formula	case	functional	remark	Zn 2p3/2 BE shift from the substrate signal [eV]
OH-terminated amorphous InGaZnO<sub>4</sub> (6.9 OH nm⁻²)	surface Zn atom (bonded to 3 O, and to O of the adsorbate; 0.8 Å below the adsorbate-free surface's top heavy atom) beside intact adsorbed MoO2Cl2, adsorbed at a surface density of 0.86 × 10¹⁴ per cm²	PBEsol ΔSCF on r2SCAN+rVV10 geometries	its lab check passed, but had no case like this; one small patch, and a learned potential made the glass; the surface is metastable, as it has a lower form; partly dissociated, with a bond stretched by over 18%; at best metastable, as a reacted form is lower; a bond of the surface opens	0.23
hydroxylated wurtzite ZnO(0001), with 5.6 bridging OH per nm²	surface Zn atom (bonded to 3 O, and to O of the adsorbate; 1.3 Å below the adsorbate-free surface's top heavy atom) beside intact adsorbed MeOH, coverage 0.92 per nm²	PBEsol ΔSCF on r2SCAN+rVV10 geometries	the slab has an unscreened polarization field; the slab's own field lowers the top's lines by roughly 0.2 eV against the substrate's; a bond of the surface opens	0.50